Calculated properties

Sc$_2$IrAg in Fm-3m, (1 1 0) face, 9.3-Å-thick slab | PBEsol | WF: 3.80 eV